Computed values

| formula | system | theory | remark | final-state (screening) part of the Zn 2p3/2 shift (relative to the substrate's own line) [eV] |
|---|---|---|---|---|
| (0001) face of wurtzite-structure ZnO after hydroxylation, carrying 5.6 OH bridges per nm² | surface Zn atom (bonded to 5 O; 1.1 Å below the adsorbate-free surface's top heavy atom; one of 2 alike) beside intact adsorbed MeOH, coverage 0.92 × 10¹⁴ cm⁻² | r2SCAN ΔSCF on r2SCAN+rVV10 geometries | the slab has an unscreened polarization field; a bond of the surface opens | 0.45 |